DFT results

We ran PBEsol on lithium at the tin position in BiSnAu (space group P3m1) (substituted fraction x = 1/9) (remark: doubtful: it relaxed to a cell whose proportions differ from the given one's by over 8%) and found that its substitution energy E_sub is -0.11 eV.
We ran SevenNet-l3i5 (machine-learned potential) on palladium at the magnesium position in chalcopyrite MgSiAs2 (substituted fraction x = 1/16) and found that its substitution energy E_sub is 1.04 eV.
When Lu substituting for La (next to 12 La) in La7Zr (space group Fm-3m) (1 in 28) is calculated with HSE06 (remark: doubtful), the substitution energy E_sub is 0.07 eV.
When copper at the platinum position (site 3 of 3) in Al3Pt4La2Si (space group C222) (substituted fraction x = 1/12) is calculated with PET-OMAD-S (machine-learned potential), the substitution energy E_sub is 1.85 eV.
We ran r²SCAN on Sb substituting for Hg (site 1 of 2) in Hg2ZnTe3 (space group P3m1) (1 in 8) (remark: doubtful) and found that its substitution energy E_sub is 1.70 eV.
When iridium at the gold position (next to 10 Au and 2 Sn) in SnAu5 (space group R32) (substituted fraction x = 1/20) is calculated with HSE06 (remark: doubtful), the substitution energy E_sub is 1.07 eV.
When tin at the germanium position in Cu2GeS3 (space group Cmc21) (substituted fraction x = 1/6) is calculated with r²SCAN, the substitution energy E_sub is 0.05 eV.
When cadmium at the silver position in Al5Ag2Sr (space group Immm) (substituted fraction x = 1/8) is calculated with r²SCAN+SOC, the substitution energy E_sub is 0.62 eV.
When Sn substituting for In (4-fold site) in Ba2Mg4In3Ga (space group C222) (1 in 9) is calculated with PBEsol, the substitution energy E_sub is -0.49 eV.
We ran r²SCAN on arsenic at the nitrogen position in AlLa3N (space group R-3m) (substituted fraction x = 1/7) (remark: doubtful) and found that its substitution energy E_sub is 2.07 eV.
When cadmium at the aluminum position in Al2ZrSc9 (space group P4/mmm) (substituted fraction x = 1/4) is calculated with BEEF-vdW, the substitution energy E_sub is 0.54 eV.
We ran PET-OMat-S+D3(BJ) (machine-learned potential) on thallium at the cadmium position in Zn2CdTe3 (space group Cc) (substituted fraction x = 1/6) and found that its substitution energy E_sub is 1.06 eV.